When amorphous 60MgO-40SiO$_2$ (mol%) is calculated with r2SCAN meta-GGA (remark: a learned potential made the glass), the formation energy E_f is -2.928 eV per atom.
When amorphous As42Ge11Se47 is calculated with r2SCAN+D3 (remark: a learned potential made the glass), the formation energy E_f is -0.0408 eV per atom.